Computed values

## SiO2 on Si(110), Si atom (bonded to 3 Si at 2.35 to 2.42 Å; 2.1 Å from the defect's centre; 4.9 Å into the Si from the interface) at a Si vacancy (charge -2; 4.8 Å into the Si from the interface) in a stack
r²SCAN ΔSCF on HSE06 geometries results
remark: atoms' shifts narrowly missed their lab check; one small model of the interface; the frozen core made Si's shifts 12% too large in test molecules
Si 2p XPS chemical shift from the mean binding energy inside the defect-free silicon: -1.02 eV